Calculated properties

[LC-ωPBE-D3(BJ)/SMD//B3LYP-D4 with no outer waters] aqueous conversion of [NbO(O2)(OH)2(H2O)2]⁻ (distorted pentagonal bipyramidal, singlet, ligand bound by 2 O) to [NbO(O2)(OH)2]⁻ (trigonal bipyramidal, singlet, ligand bound by 2 O), balanced by liquid water; ligand, in any protonation state: peroxide (remark: not checked against measurements): standard Gibbs energy change at 25 °C = -22.7 kJ/mol
[LC-ωPBE-D3(BJ)/SMD//B3LYP-D4 with no outer waters] the aqueous conversion of [WO2F2(OH)(H2O)]⁻ (distorted octahedral, singlet) to [WO2F2(OH)]⁻ (trigonal bipyramidal, singlet), balanced by liquid water (remark: not checked against measurements): standard Gibbs energy change at 25 °C = 1.1 kJ/mol
[r2SCAN-D4/SMD//B3LYP-D4 with no outer waters] the aqueous conversion of [NbO(OH)3(H2O)2] (distorted octahedral, singlet) to [NbO(OH)3(H2O)] (trigonal bipyramidal, singlet), balanced by liquid water (remark: not checked against measurements): standard Gibbs energy change at 25 °C = 1.4 kJ/mol
[ωB97M-V/SMD//B3LYP-D4 with no outer waters] the aqueous conversion of [Si(H2SiO4)(OH)3]⁻ (tetrahedral, singlet, ligand bound by 1 O, protonated at O ×2) to [Si(H3SiO4)(OH)4]⁻ (trigonal bipyramidal, singlet, ligand bound by 1 O, protonated at O ×3), balanced by liquid water; ligand, in any protonation state: silicate (remark: not checked against measurements): standard Gibbs energy change at 25 °C = 13.7 kJ/mol
[LC-ωPBE-D3(BJ)/SMD//B3LYP-D4 with no outer waters] aqueous conversion of [RuO3(OH)(H2O)] (trigonal bipyramidal, doublet) to [RuO3(OH)] (tetrahedral, doublet), H₂O(l) used to balance the equation (remark: not checked against measurements): standard Gibbs energy change at 25 °C = -7.1 kJ/mol
[LC-ωPBE-D3(BJ)/SMD//B3LYP-D4 with no outer waters] the aqueous conversion of [Zr(NO2)(OH)3(H2O)2] (distorted octahedral, singlet, ligand bound by 1 O) to [Zr(NO2)(OH)3(H2O)3] (capped octahedral, singlet, ligand bound by 1 O), balanced by liquid water; ligand, in any protonation state: nitrite (remark: not checked against measurements): standard Gibbs energy change at 25 °C = 32.5 kJ/mol
[LC-ωPBE-D3(BJ)/SMD//B3LYP-D4 with no outer waters] aqueous conversion of [Ta(C6H4O2)2(OH)(H2O)2] (pentagonal bipyramidal, singlet, ligand bound by 4 phenolic O) to [Ta(C6H4O2)2(OH)(H2O)] (octahedral, singlet, ligand bound by 4 phenolic O), balanced by liquid water; ligand, in any protonation state: catecholate (remark: not checked against measurements): standard Gibbs energy change at 25 °C = -8.5 kJ/mol
[PBE0-D3(BJ)/SMD//B3LYP-D4 with no outer waters] aqueous conversion of [La(HO2)3(H2O)3] (roughly tricapped trigonal prismatic, singlet, ligand bound by 3 O and 3 OH, protonated at coordinated O ×3) to [La(HO2)3(H2O)3] (dodecahedral, singlet, ligand bound by 3 O and 2 OH, protonated at O and coordinated O ×2), ligand, in any protonation state: peroxide (remark: not checked against measurements): standard Gibbs energy change at 25 °C = 16.8 kJ/mol
[LC-ωPBE-D3(BJ)/SMD//B3LYP-D4 with no outer waters] the aqueous conversion of [MoCl2(OH)3(H2O)]⁻ (distorted octahedral, triplet) to [MoOCl2(OH)(H2O)]⁻ (trigonal bipyramidal, singlet), balanced by liquid water (remark: not checked against measurements): standard Gibbs energy change at 25 °C = 35.4 kJ/mol
[r2SCAN-D4/SMD//B3LYP-D4 with no outer waters] aqueous conversion of [CeCl(H2O)7]²⁺ (dodecahedral, doublet) to [CeCl(H2O)8]²⁺ (capped square antiprismatic, doublet), H₂O(l) used to balance the equation (remark: not checked against measurements; Ce's f orbital was held fixed, which can move it by several kJ/mol): standard Gibbs energy change at 25 °C = -2.6 kJ/mol
[r2SCAN-D4/SMD//B3LYP-D4 with no outer waters] the aqueous conversion of [MoO2Cl2(OH)(H2O)]⁻ (distorted octahedral, singlet) to [MoO2Cl2(OH)]⁻ (square pyramidal, singlet), balanced by liquid water (remark: not checked against measurements): standard Gibbs energy change at 25 °C = 0.7 kJ/mol
[r2SCAN-D4/SMD//B3LYP-D4 with no outer waters] aqueous conversion of [Hf(NH2O)(OH)(H2O)5]²⁺ (distorted dodecahedral, singlet, ligand bound by 1 O on N and 1 amine N) to [Hf(NH2OH)(OH)2(H2O)3]²⁺ (octahedral, singlet, ligand bound by 1 O on N, protonated at amine N), balanced by liquid water; ligand, in any protonation state: hydroxylamine (remark: not checked against measurements): standard Gibbs energy change at 25 °C = 1.1 kJ/mol